Simulation summary

With PET-OMAD-S (machine-learned potential), we obtain for trigonal Mg3SnSi2N6 (space group P31m) ((11-20) in-plane biaxial strain of +1%) a strain energy per atom of 1.939 meV/atom and an average in-plane stress (σ_xx + σ_yy)/2 (tensile > 0) of 2.633 GPa.
Calculations on tetragonal ordered Sc0.5Al0.5N (space group P4/mmm) ((001) in-plane biaxial strain of -2%) with WC yield a strain energy per atom of 12.64 meV/atom and an average in-plane stress (σ_xx + σ_yy)/2 (tensile > 0) of -10.41 GPa.